First-principles data

Compound; Space group; Method; Remark; Mixing enthalpy with respect to Immm SrO2 and Immm BaO2 [meV per atom]
Ba3SrO8; Fmmm; DFT (r2SCAN); doubtful: the cell and its end members may not have kept one structure; 9.853